## α-cristobalite SiO2(101) surface with 4.9 single silanol groups per nm², O atom (in C13H17HfO4; bonded to C and O; one of 2 alike) of the adsorbed product of the step O-Hf(MeCp)2(OMe)* + O3 → O-Hf(MeCp)(OMe)(MeCpO3)* (earlier: Hf(MeCp)2Me(OMe) binds at O-H and loses Me as CH4), surface coverage 0.61 nm⁻²
r2SCAN ΔSCF on r2SCAN+rVV10 geometries results
remark: its lab check passed, but had no case like this; the product may have lower forms
initial-state contribution to the O 1s core-level shift relative to the substrate peak: 1.70 eV

## hydroxylated α-Al2O3(0001) (15.3 bridging OH/nm²), O atom (bonded to W) of intact adsorbed WOF4, surface coverage 0.73 nm⁻²
r2SCAN ΔSCF on r2SCAN+rVV10 geometries results
remark: its lab check passed, but had no case like this
initial-state contribution to the O 1s core-level shift relative to the substrate peak: 2.99 eV